rhombohedral ordered Cd0.25Zn0.75Se0.5Te0.5 in R3m | MACE-MPA-0 (machine-learned potential) | E_f: -0.6 eV/atom
monoclinic Pd2PtCd2Se8 in C2/m | vdW-DF (remark: doubtful: it includes the strain energy of another functional's geometry) | E_f: -0.2 eV/atom
tetragonal Ti2TaOs in P4/mmm | PBEsol | E_f: -0.3 eV/atom
Ag3SnF7 in R3m | BEEF-vdW (remark: doubtful: it includes the strain energy of another functional's geometry) | E_f: -1.7 eV/atom
trigonal ordered MgS0.5Se0.5 in P3m1 | r2SCAN | E_f: -1.6 eV/atom
monoclinic Mg2TiGeO6 in C2/m | r2SCAN | E_f: -2.7 eV/atom
monoclinic HfTaS3Se in Cm | PET-MAD-S 1.6 (machine-learned potential) (remark: doubtful: it includes the strain energy of another functional's geometry) | E_f: -1.4 eV/atom
Ba2YAgO4 in P4/mmm | HSE06 | E_f: -2.5 eV/atom
Y3Sc2Ga2N7 in I4/mmm | r2SCAN | E_f: -1.4 eV/atom
tetragonal BaPdGa6 in P4/mmm | LDA (remark: doubtful: it includes the strain energy of another functional's geometry) | E_f: -0.5 eV/atom
hexagonal yttrium selenide fluoride in P63/mmc | HSE06 | E_f: -3.1 eV/atom
orthorhombic K2LiAs in Cmcm | PBEsol | E_f: -0.4 eV/atom